Calculated properties

Crystal; Space group; System; Functional; Remark; Result
tetragonal RbSrSb; P4/nmm, No. 129; (100)-oriented surface, 14.0 Å thick film; HSE06 hybrid DFT; -; surface energy 0.38 J/m2
Bi2SbTe; R-3m; (11-20) surface, 9.2 Å film; r2SCAN meta-GGA; doubtful; density of states N(E) averaged over approximately EF ± 0.2 eV 0.397 states/eV per atom
monoclinic Cs4RhO4; C2/m, No. 12; -; HSE06 hybrid DFT; -; formation energy per atom -1.13 eV per atom
rhombohedral YNi4GaAl2; R-3m, No. 166; (11-20)-oriented surface, 4.0 Å thick film; HSE06 hybrid DFT; doubtful: it includes the strain energy of another functional's geometry; surface energy 1.68 J/m2
SnTiNb2S8; C2; sheet, 1 layer; DFT-LDA; doubtful: it includes the strain energy of another functional's geometry; formation energy per atom -1.04 eV per atom
trigonal Fr3HCl2; P-3m1, No. 164; substitutional cesium on the francium site (Cs_Fr) (next to 3 Cl and 3 H), substitution level 1/12; r2SCAN+D3(BJ); -; "theoretical widest band gap in the vicinity of the Fermi level 3.119 eV; theoretical ε(lowest unoccupied) − ε(highest occupied) 3.119 eV"
HfTiSb; P4/nmm; Sn substituting for Sb, 1 in 8; HSE06 hybrid DFT; -; density of states N(E) averaged over approximately EF ± 0.4 eV 0.450 states/eV per atom
orthorhombic Y2PdAuAl4; Amm2, No. 38; neutral yttrium vacancy defect (v_Y) (next to 10 Al, 2 Au, 3 Pd and 2 Y), 32-atom supercell; r2SCAN meta-GGA; -; "average outward relaxation of the first-neighbor shell around the defect -0.046 Å; largest displacement magnitude among host-lattice atoms 0.184 Å"
hexagonal Nb2WMoSe8; P-6m2, No. 187; neutral tungsten antisite on the niobium site (W_Nb), 36 atoms per supercell, pure elements as reference; HSE06+D3(BJ); doubtful: it includes the strain energy of another functional's geometry; defect formation enthalpy ΔHf 1.13 eV
monoclinic Zr3Zn4In2; C2/m, No. 12; (010)-oriented surface, 8.8 Å thick film; SG4; -; WF 4.23 eV
InGaAl2P2Sb2; Cm; -; r2SCAN meta-GGA; -; theoretical energy gap 0.34 eV
hexagonal Zr5Si3N; P63/mcm, No. 193; substitutional molybdenum on the zirconium site (Mo_Zr) (8-fold site), substitution level 1/20; HSE06 hybrid DFT; -; ΔE_sub 0.21 eV
tetragonal Ce2Pd2In; P4/mbm, No. 127; (100)-oriented surface, 3.8 Å thick film; DFT (PBEsol); -; "density of states N(E) averaged over approximately EF ± 0.2 eV 3.730 states/eV per atom; largest single-site spin moment (m_max) 0.993 μ_B"
stannite-type Cu2HgSnTe4; -; substitutional germanium on the tellurium site (Ge_Te), substitution level 1/16; r2SCAN meta-GGA; -; "mean dopant–neighbour distance over the 4 closest atoms 2.510 Å; volumetric strain based on volume per atom -1.586 %"
Rh2O3(II); -; substitutional phosphorus on the oxygen site (P_O) (site 1 of 2), substitution level 1/24; r2SCAN meta-GGA; -; ΔE_sub 2.54 eV
tetragonal Rh2ZnIn2; P4/mbm, No. 127; neutral zinc antisite on the indium site (Zn_In), 30-atom supercell; HSE06 hybrid DFT; -; density of states N(E) averaged over approximately EF ± 0.4 eV 0.306 states/eV per atom